formula & symmetry & functional & density [g/cm³] & cohesive energy [eV/atom] & states at Fermi level [per eV per atom] \\
\hline
RbSc2HfTi2N6 & P-3m1 & r²SCAN & 6.19 & 6.17 & 0.13 \\